DFT results

With r2SCAN+rVV10 with HSE06 band edges, we obtain for hexagonal WN (0001)/trigonal Ge2Sb2Te5 (0001) (remark: this method failed a lab check: a barrier's change between two metals on one substrate) an electron injection barrier of 0.321 eV and a hole injection barrier of 0.0119 eV.